{"formula": "Hf-Sc-Al-O-N glass (cation ratio Hf:Sc:Al = 70:18:12, N/(N+O) = 0.5)", "xc": "DFT (r2SCAN)", "remark": "a learned potential made the glass", "static dielectric constant": 26.4}
{"formula": "silicon-nitrogen glass (49 at.% Si and 51 at.% N, mass density 2.551 g cm⁻³)", "xc": "r2SCAN with HSE06's shift", "remark": "a learned potential made the glass; this method failed a lab check: refractive index", "refractive index at 633 nm": 2.241}